* C2Cl4N3P (Cmcm), +0.5% biaxial strain in the (001) plane: SCAN+rVV10 (remark: doubtful) average electron effective mass 5.09 m₀
* N (P42/mnm), at 1 GPa: MVS average electron effective mass 1.15 m₀
* RuO4 (C2/c): r2SCAN+D3(BJ) average electron effective mass 2.37 m₀
* AsGaCl6 (R-3): optB88-vdW average electron effective mass 0.93 m₀